DFT results

Crystal & System & Functional & Remark & Thermochemical threshold at 0 K [eV] \\
\hline
gas-phase DEA reaction e⁻ + B$_{2}$Cl$_{4}$ → BCl$_{2}$⁻ + BCl$_{2}$ & parent molecule: diboron tetrachloride & ωB97M-V//ωB97X-D3(BJ) & not checked against measurements & 2.99 \\
process AsO$_{2}$I(g) + e⁻ → AsOI(g) + O⁺(g) + 2e⁻ & - & B2GP-PLYP-D3(BJ)//ωB97X-D3(BJ) & not checked against measurements & 16.62 \\
the gas-phase ion-pair formation e⁻ + Sn(GeH3)Cl3 → SnCl3⁻ + GeH3⁺ + e⁻ & - & ωB97M-V//ωB97X-D3(BJ) & not checked against measurements & 6.43 \\
the gas-phase dissociative ionization e⁻ + WI2 → WI⁺ + I + 2 e⁻ & - & r2SCAN-D4//ωB97X-D3(BJ) & not checked against measurements; includes a large, rough spin-orbit shift & 10.84 \\
the gas-phase dissociative ionization e⁻ + Rh(acac)(CO) → Rh(acac)⁺ + CO + 2 e⁻ & acac: acetylacetonato & r2SCAN-D4//ωB97X-D3(BJ) & not checked against measurements & 9.42 \\
process ReO$_{3}$F(g) + e⁻ → ReO$_{2}$F(g) + O⁺(g) + 2e⁻ & - & B2GP-PLYP-D3(BJ)//ωB97X-D3(BJ) & not checked against measurements & 19.77 \\
the gas-phase ion-pair formation e⁻ + PO(OMe)2 → P(OMe)2⁺ + O⁻ + e⁻ & - & PBE0-D3(BJ)//ωB97X-D3(BJ) & not checked against measurements & 10.54 \\
gas-phase ion-pair formation e⁻ + TaCl5(SMe2) → TaCl5⁻ + Me2S⁺ + e⁻ & - & ωB97M-V//ωB97X-D3(BJ) & not checked against measurements & 6.78 \\
the gas-phase dissociative electron attachment e⁻ + Ir(MeCp)(CO)2 → Ir(CO)2⁻ + MeCp & - & PBE0-D3(BJ)//ωB97X-D3(BJ) & not checked against measurements & 2.06 \\
gas-phase dissociative electron attachment e⁻ + Me2SO → CH3S(O)CH2 + H⁻ & parent molecule: dimethyl sulfoxide & ωB97M-V//ωB97X-D3(BJ) & not checked against measurements & 3.56 \\
gas-phase dissociative electron attachment e⁻ + SiCl(OMe)2 → SiCl(OMe)⁻ + OCH3 & - & ωB97M-V//ωB97X-D3(BJ) & not checked against measurements & 2.33 \\
gas-phase electron-impact dissociative ionization e + AsF$_{3}$ → AsF$_{2}$⁺ + F + 2e & - & B2GP-PLYP-D3(BJ)//ωB97X-D3(BJ) & not checked against measurements & 13.98 \\
the gas-phase dissociative electron attachment e⁻ + Zr(vinyl)(OMe)3 → Zr(vinyl)(OMe)2 + OCH3⁻ & - & ωB97M-V//ωB97X-D3(BJ) & not checked against measurements & 3.43 \\
gas-phase DEA reaction MnCl$_{2}$ + e⁻ → MnCl⁻ + Cl & - & CCSD(T)//ωB97X-D3(BJ) & not checked against measurements & 3.09 \\
process ReF$_{4}$(g) + e⁻ → ReF$_{3}$(g) + F⁺(g) + 2e⁻ & - & B2GP-PLYP-D3(BJ)//ωB97X-D3(BJ) & not checked against measurements & 21.96 \\
gas-phase dissociative electron attachment e⁻ + P(vinyl) → P + C2H3⁻ & - & r2SCAN-D4//ωB97X-D3(BJ) & not checked against measurements & 3.02 \\
gas-phase DEA reaction ZrH$_{4}$ + e⁻ → ZrH$_{3}$⁻ + H & - & ωB97M-V//ωB97X-D3(BJ) & not checked against measurements; a ground state's spin is unsure & 2.35 \\
gas-phase dissociative ionization e⁻ + Ni(CO)2(py) → Ni(CO)2⁺ + pyridine + 2 e⁻ & py: pyridine & PBE0-D3(BJ)//ωB97X-D3(BJ) & not checked against measurements; the double hybrid and the other functionals disagree & 8.58 \\
gas-phase dissociative electron attachment e⁻ + MoO2(NMe2) → MoO(NMe2)⁻ + O & - & CCSD(T)//ωB97X-D3(BJ) & not checked against measurements; some of this molecule's thresholds have a large triples correction & 5.92 \\
gas-phase ion-pair formation e⁻ + HfCl4(py) → HfCl3(py)⁺ + Cl⁻ + e⁻ & py: pyridine & B2GP-PLYP-D3(BJ)//ωB97X-D3(BJ) & not checked against measurements & 6.84 \\
electron ionization of gaseous TaCl$_{3}$(OH) with neutral loss of TaCl$_{3}$ to leave OH⁺ and 2 free electrons & - & ωB97M-V//ωB97X-D3(BJ) & not checked against measurements; a ground state's spin is unsure; spin-contaminated & 17.78 \\
gas-phase electron-impact dissociative ionization e + WF$_{6}$ → WF$_{5}$⁺ + F + 2e & - & r2SCAN-D4//ωB97X-D3(BJ) & not checked against measurements & 14.12 \\
the gas-phase dissociative ionization e⁻ + BiPh → Bi⁺ + Ph + 2 e⁻ & - & B2GP-PLYP-D3(BJ)//ωB97X-D3(BJ) & not checked against measurements; an atom's spin-orbit lowering may be too small & 9.58 \\
gas-phase DEA reaction HfClBr$_{2}$ + e⁻ → HfBr$_{2}$⁻ + Cl & - & r2SCAN-D4//ωB97X-D3(BJ) & not checked against measurements & 4.10 \\